Computed values

Within r2SCAN meta-GGA, Cu₄AgZn₂ (space group Immm, no. 71) is found to have a mean atomic volume of 13.2 Å³/atom. Within r2SCAN meta-GGA, Cu₂Mo₃Se₄ (space group P-1, no. 2) is found to have a C11 of 88.7 GPa, a C12 of 21.6 GPa, a C13 of 34.6 GPa, a C22 of 91.4 GPa, a C23 of 38.2 GPa and a C33 of 161 GPa.